Simulation summary

With PBEsol (partly with r2SCAN force constants) + T-matrix and Boltzmann transport, we obtain for beryllium on a lattice site (BeC) in cubic diamond (C) (defect charge -2, carrier-phonon scattering not included) (remark: the same calculation in r2SCAN missed its lab check on dopants that give free carriers; from a small supercell, whose images affect the defect strongly) a κ_lat(300 K) at a defect concentration of 1×10¹⁷ cm⁻³ of 2310 W m-1 K-1, a κL at room temperature with 1 × 10¹⁸ defects/cm³ of 2280 W m-1 K-1, a κph (T = 300 K, n_def = 1 × 10¹⁹ cm⁻³) of 2060 W m-1 K-1, a κL at room temperature with 1 × 10²⁰ defects/cm³ of 1330 W m-1 K-1 and a lattice thermal conductivity κL (300 K, 1e21 defects/cm³) of 596 W m-1 K-1.
Calculations on an antimony-on-zinc substitution (SbZn) in rhombohedral ZnInGaO4 (zinc indium gallium oxide) in R3m, No. 160 (ordered host, defect charge +3, defect density 1E20/cm³, carrier scattering of phonons omitted, direction-averaged) with HSE06 (partly with r2SCAN force constants) + T-matrix and Boltzmann transport (remark: the same calculation in r2SCAN missed its lab check on dopants that give free carriers; the defect's scattering is probably a little low; the real, disordered material conducts heat much less well) yield a LTC at room temperature with the defect modelled solely by changes in interatomic force constants of 19.0 W m-1 K-1.
Calculations on wurtzite AlN in P63mc (averaged over directions) with PBEsol (partly with r2SCAN force constants) + Boltzmann transport (3- and 4-phonon scattering) (remark: only informally compared with measurements) yield a phonon thermal conductivity of the isotopically pure crystal at room temperature of 313 W m-1 K-1.
Calculations on a lanthanum-on-carbon substitution (LaC) in 4H-SiC (4H stacking, hexagonal C position, Q = -1, La relaxed off-centre, free-carrier scattering not included, orientation-averaged) with HSE06 (partly with r2SCAN force constants) + T-matrix and Boltzmann transport (remark: the same calculation in r2SCAN missed its lab check on dopants that give free carriers; the defect's scattering is probably a little low; from a small supercell, whose images affect the defect strongly) yield a κ_lat(300 K) at a defect concentration of 1×10¹⁷ cm⁻³ of 464 W m-1 K-1, a κL at room temperature with 1 × 10¹⁸ defects/cm³ of 420 W m-1 K-1, a κph (T = 300 K, n_def = 1 × 10¹⁹ cm⁻³) of 291 W m-1 K-1 and a κL at room temperature with 1 × 10²⁰ defects/cm³ of 117 W m-1 K-1.
With PBEsol (partly with r2SCAN force constants) + T-matrix and Boltzmann transport, we obtain for a phosphorus-on-hafnium substitution (PHf) in m-HfO2 (q = +1, P displaced from the lattice site, without electron-phonon scattering, isotropic average) (remark: the same calculation in r2SCAN missed its lab check on dopants that give free carriers; the defect's scattering is probably a little low; the host's anharmonic force constants fit less well than usual) a κ_lat(300 K) at a defect concentration of 1×10¹⁷ cm⁻³ of 13.1 W m-1 K-1, a κL at room temperature with 1 × 10¹⁸ defects/cm³ of 13.0 W m-1 K-1, a κph (T = 300 K, n_def = 1 × 10¹⁹ cm⁻³) of 12.3 W m-1 K-1, a κL at room temperature with 1 × 10²⁰ defects/cm³ of 8.82 W m-1 K-1 and a lattice thermal conductivity κL (300 K, 1e21 defects/cm³) of 4.00 W m-1 K-1.
Calculations on Mn on Ga's site in wurtzite GaN in P63mc (neutral, 4 unpaired electrons, 1e20 defects/cm³, averaged over directions) with HSE06 (partly with r2SCAN force constants) + T-matrix and Boltzmann transport (remark: the same calculation in r2SCAN missed its lab check; leaves out scattering by the defect's spin or reorientation; from a small supercell, whose images affect the defect strongly) yield a lattice thermal conductivity at room temperature with defect scattering from the mass difference only of 220 W m-1 K-1 and a LTC at room temperature with the defect modelled solely by changes in interatomic force constants of 95.6 W m-1 K-1.
Calculations on Sr on In's site in bixbyite In2O3 in Ia-3 (S6-symmetric In site, charge -1, no free-carrier scattering) with PBEsol (partly with r2SCAN force constants) + T-matrix and Boltzmann transport (remark: the same calculation in r2SCAN missed its lab check on dopants that give free carriers; the defect's scattering is probably a little low) yield a κ_lat(300 K) at a defect concentration of 1×10¹⁷ cm⁻³ of 12.8 W m-1 K-1, a κL at room temperature with 1 × 10¹⁸ defects/cm³ of 12.8 W m-1 K-1, a κph (T = 300 K, n_def = 1 × 10¹⁹ cm⁻³) of 12.6 W m-1 K-1, a κL at room temperature with 1 × 10²⁰ defects/cm³ of 11.6 W m-1 K-1 and a lattice thermal conductivity κL (300 K, 1e21 defects/cm³) of 8.67 W m-1 K-1.
With PBEsol (partly with r2SCAN force constants) + T-matrix and Boltzmann transport, we obtain for a platinum-on-tin substitution (PtSn) in cassiterite (SnO2) (uncharged defects at 1E20/cm3, mean over crystal directions) (remark: the same calculation in r2SCAN missed its lab check) a κL (300 K, boundary MFP 20 nm) of 10.1 W m-1 K-1, a κL (300 K, boundary MFP 100 nm) of 18.3 W m-1 K-1 and a κL (300 K, boundary MFP 1000 nm) of 27.8 W m-1 K-1.
Calculations on a phosphorus-on-boron substitution (PB) in c-BN (1E20 defects/cc, defect charge +2, free-carrier scattering off) with PBEsol (partly with r2SCAN force constants) + T-matrix and Boltzmann transport (remark: the same calculation in r2SCAN missed its lab check on dopants that give free carriers; the defect's scattering is probably a little low) yield a LTC at room temperature with the defect modelled solely by changes in interatomic force constants of 764 W m-1 K-1.
Calculations on zinc-blende Ge0.5Si0.5 (ordered structure model) with PBEsol (partly with r2SCAN force constants) + Boltzmann transport (3- and 4-phonon and isotope scattering) (remark: not checked against measurements; the real, disordered material conducts heat much less well) yield a κL (300 K, boundary MFP 20 nm) of 9.67 W m-1 K-1, a κL (300 K, boundary MFP 100 nm) of 26.0 W m-1 K-1 and a κL (300 K, boundary MFP 1000 nm) of 61.0 W m-1 K-1.
With PBEsol (partly with r2SCAN force constants) + T-matrix and Boltzmann transport, we obtain for a germanium-on-indium substitution (GeIn) in wurtzite InN (direction-averaged, q = +1, n_def = 1e20 cm⁻³, carrier-phonon scattering not included) (remark: the same calculation in r2SCAN missed its lab check on dopants that give free carriers; the defect's scattering is probably a little low; the host's gap nearly or wholly closes in this functional) a κL (300 K, boundary MFP 20 nm) of 9.79 W m-1 K-1, a κL (300 K, boundary MFP 100 nm) of 22.0 W m-1 K-1 and a κL (300 K, boundary MFP 1000 nm) of 42.8 W m-1 K-1.
Calculations on a zirconium-on-gallium substitution (ZrGa) in β-Ga2O3 in C2/m, No. 12 (octahedrally coordinated Ga site, q = +1, defect density 1e20 cm⁻³, without phonon-carrier scattering, orientation-averaged) with PBEsol (partly with r2SCAN force constants) + T-matrix and Boltzmann transport (remark: the same calculation in r2SCAN missed its lab check on dopants that give free carriers; the defect's scattering is probably a little low) yield a κL (300 K, boundary MFP 20 nm) of 5.25 W m-1 K-1, a κL (300 K, boundary MFP 100 nm) of 8.16 W m-1 K-1 and a κL (300 K, boundary MFP 1000 nm) of 12.0 W m-1 K-1.
With HSE06 (partly with r2SCAN force constants) + T-matrix and Boltzmann transport, we obtain for As on Al's site in zinc-blende AlP in F-43m (charge +2, no free-carrier scattering) (remark: the same calculation in r2SCAN missed its lab check on dopants that give free carriers; the defect's scattering is probably a little low) a κ_lat(300 K) at a defect concentration of 1×10¹⁷ cm⁻³ of 105 W m-1 K-1, a κL at room temperature with 1 × 10¹⁸ defects/cm³ of 104 W m-1 K-1, a κph (T = 300 K, n_def = 1 × 10¹⁹ cm⁻³) of 95.9 W m-1 K-1, a κL at room temperature with 1 × 10²⁰ defects/cm³ of 60.3 W m-1 K-1 and a lattice thermal conductivity κL (300 K, 1e21 defects/cm³) of 22.6 W m-1 K-1.
With PBEsol (partly with r2SCAN force constants) + Boltzmann transport (3- and 4-phonon scattering), we obtain for diamond cubic Si in Fd-3m, No. 227 (remark: only informally compared with measurements) a phonon thermal conductivity of the isotopically pure crystal at room temperature of 137 W m-1 K-1.
Calculations on a chromium-on-magnesium substitution (CrMg) in cubic MgO (magnesium oxide) in Fm-3m, No. 225 (q = +1, S = 3/2, without phonon–carrier scattering, n_def = 1×10²⁰ cm⁻³) with PBEsol (partly with r2SCAN force constants) + T-matrix and Boltzmann transport (remark: the same calculation in r2SCAN missed its lab check on dopants that give free carriers; leaves out scattering by the defect's spin or reorientation) yield a lattice thermal conductivity at room temperature with defect scattering from the mass difference only of 47.8 W m-1 K-1.
Calculations on a vacant N lattice site in β-Si3N4 (N Wyckoff site 6h, +1 charge state, defect density 1 × 10²⁰ cm⁻³, without phonon-carrier scattering) with PBEsol (partly with r2SCAN force constants) + T-matrix and Boltzmann transport (remark: the same calculation in r2SCAN missed its lab check on dopants that give free carriers; the defect's scattering is probably a little low; this method makes the pure crystal's conductivity far too high; a lower structure may have been missed; this charge state may not be the stable one) yield an in-plane (⊥ c) lattice thermal conductivity at room temperature of 54.6 W m-1 K-1 and a phonon thermal conductivity parallel to the c-axis at room temperature of 100 W m-1 K-1.
Calculations on a titanium-on-indium substitution (TiIn) in zinc-blende InAs in F-43m, No. 216 (1E20 defects/cc, defect charge +1, free-carrier scattering off) with HSE06 (partly with r2SCAN force constants) + T-matrix and Boltzmann transport (remark: the same calculation in r2SCAN missed its lab check on dopants that give free carriers; the defect's scattering is probably a little low) yield a κL (300 K, boundary MFP 20 nm) of 2.90 W m-1 K-1, a κL (300 K, boundary MFP 100 nm) of 5.94 W m-1 K-1 and a κL (300 K, boundary MFP 1000 nm) of 11.3 W m-1 K-1.
Calculations on Nb on Zn's site in wurtzite ZnO in P63mc (charge +3, no free-carrier scattering, 1e20 defects/cm³, averaged over directions) with r2SCAN + T-matrix and Boltzmann transport (remark: this method missed its lab check on dopants that give free carriers; the change in the bonds probably reaches beyond the atoms calculated) yield a lattice thermal conductivity at room temperature with defect scattering from the mass difference only of 45.4 W m-1 K-1.
With HSE06 (partly with r2SCAN force constants) + T-matrix and Boltzmann transport, we obtain for a chlorine-on-oxygen substitution (ClO) in wurtzite BeO in P6_3mc, No. 186 (direction-averaged, q = +1, n_def = 1e20 cm⁻³, carrier-phonon scattering not included) (remark: the same calculation in r2SCAN missed its lab check on dopants that give free carriers; the defect's scattering is probably a little low) a κL (300 K, boundary MFP 20 nm) of 45.2 W m-1 K-1, a κL (300 K, boundary MFP 100 nm) of 98.6 W m-1 K-1 and a κL (300 K, boundary MFP 1000 nm) of 161 W m-1 K-1.
Calculations on a manganese-on-indium substitution (MnIn) in zinc-blende InP in F-43m, No. 216 (q = -1, S = 5/2, without phonon–carrier scattering, n_def = 1×10²⁰ cm⁻³) with r2SCAN + T-matrix and Boltzmann transport (remark: this method missed its lab check on dopants that give free carriers; leaves out scattering by the defect's spin or reorientation; the change in the bonds probably reaches beyond the atoms calculated) yield a lattice thermal conductivity at room temperature with defect scattering from the mass difference only of 41.4 W m-1 K-1.
With r2SCAN + T-matrix and Boltzmann transport, we obtain for Zr on B's site in cubic BAs in F-43m (charge +1, Zr relaxed off the site, no free-carrier scattering) (remark: this method missed its lab check on dopants that give free carriers) a κ_lat(300 K) at a defect concentration of 1×10¹⁷ cm⁻³ of 1400 W m-1 K-1, a κL at room temperature with 1 × 10¹⁸ defects/cm³ of 1050 W m-1 K-1, a κph (T = 300 K, n_def = 1 × 10¹⁹ cm⁻³) of 374 W m-1 K-1 and a κL at room temperature with 1 × 10²⁰ defects/cm³ of 99.4 W m-1 K-1.
Calculations on a nitrogen-on-phosphorus substitution (NP) in zinc-blende BP (uncharged defects, concentration 1×10^20 cm^-3) with r2SCAN + T-matrix and Boltzmann transport (remark: this method missed its lab check) yield a lattice thermal conductivity at room temperature with defect scattering from the mass difference only of 379 W m-1 K-1 and a LTC at room temperature with the defect modelled solely by changes in interatomic force constants of 403 W m-1 K-1.
With PBEsol (partly with r2SCAN force constants) + T-matrix and Boltzmann transport, we obtain for a calcium-on-aluminum substitution (CaAl) in alpha-Al2O3 in R-3c, No. 167 (1E20 defects/cc, defect charge -1, free-carrier scattering off) (remark: the same calculation in r2SCAN missed its lab check on dopants that give free carriers; the defect's scattering is probably a little low) an in-plane (⊥ c) lattice thermal conductivity at room temperature of 29.7 W m-1 K-1 and a phonon thermal conductivity parallel to the c-axis at room temperature of 29.2 W m-1 K-1.
With PBEsol (partly with r2SCAN force constants) + T-matrix and Boltzmann transport, we obtain for a carbon-on-gallium substitution (CGa) in zinc-blende GaAs in F-43m, No. 216 (1E20 defects/cc, defect charge -1, free-carrier scattering off) (remark: the same calculation in r2SCAN missed its lab check on dopants that give free carriers; the defect's scattering is probably a little low; from a small supercell, whose images affect the defect strongly; the force constants are rough) a LTC at room temperature with the defect modelled solely by changes in interatomic force constants of 24.6 W m-1 K-1.